In5P3Sb2 in R3m was studied in PBE+D3(BJ), where its theoretical band gap equals 0.00 eV.
orthorhombic NbTaO5 in Pmc2_1, No. 26 was studied in PBEsol, where its theoretical band gap equals 2.64 eV.
A (101)-oriented film of germanium dioxide (GeO2) (around 7 angstroms thick, outermost oxygen swapped out for selenium) was studied in PBE0@PBE, where its theoretical band gap equals 2.01 eV.
Within PBE, a (100)-oriented surface of tetragonal TiSrBaO4 in I4mm, No. 107 (slab thickness = 3.9 Å) is found to have a theoretical band gap of 2.84 eV.